First-principles data

a hydrogen-like model (on r2SCAN+rVV10's band mass) gives a N vacancy (V_N) in Al3In4N7 in #143 (remark: a hydrogen-like estimate) a DD-RSH-CAM donor ionization energy of 0.03 eV.
the study of a defect in DD-RSH-CAM (with r2SCAN+rVV10's lattice and size correction) gives Te vacancy in Li4MgIn2SiTe4Se4 in P-42m a DD-RSH-CAM donor ionization energy of 1.47 eV and a min(E_T − E_V, E_C − E_T) for the deepest defect level in DD-RSH-CAM of 0.61 eV.